Simulation summary

a-SiO2 (4.1 OH/nm²), reaction O-H* + RuCpEt(CO)2 → O-RuEt(CO)2* + CpH (RuCpEt(CO)2 = dicarbonyl(cyclopentadienyl)(ethyl)ruthenium) at a full inhibitor layer of bis(dimethylamino)dimethylsilane (bound by SiMe2(NMe2)2 + H* → SiC4H12N* + C2H7N; 2.1 per nm²), 1.45 nm² supercell; r2SCAN+rVV10 (remark: not checked against measurements; one patch of a glass that a learned potential made; the slab has a lower form); reaction energy (from the separated reactants to the adsorbed products): 1.52 eV
a-HfO2 (6.7 OH/nm²), reaction O-[C5H10F3Si]* + Hf(NMe2)4 → O-Hf(NMe2)3* + [C5H10F3Si]NMe2 (Hf(NMe2)4 = tetrakis(dimethylamido)hafnium) at a full inhibitor layer of (dimethylamino)dimethyl(3,3,3-trifluoropropyl)silane (bound by SiMe2(C2H4CF3)(NMe2) + H* → SiC5H10F3* + C2H7N; 1.7 per nm²), less one molecule per cell,, 1.19 nm² supercell; optB88-vdW//r2SCAN+rVV10 (remark: not checked against measurements; one patch of a glass that a learned potential made); reaction energy (from the separated reactants to the adsorbed products): -1.53 eV
bare TiN(100), reaction [C4H9S]* + WOCl4 → Cl* + [C4H9S]WOCl3* at a full inhibitor layer of butanethiol (bound by BuSH → C4H9S* + ½ H2; 5.6 per nm²), less one molecule per cell,, 1.78 nm² cell; r2SCAN+rVV10 (remark: not checked against measurements; other bonds change too; the reference layer relaxed to a lower form); reaction energy (from the separated reactants to the adsorbed products): -1.82 eV; reaction energy (from the separated reactants to the separated products): 0.51 eV